Simulation summary

compound	space group	functional	mixing energy relative to Hf3Pt2Se10 and Zr3Pt2Se10 in the C2/m structure [meV per atom]
HfZr2Pt2Se10	C2/m	HSE06+D3	0.923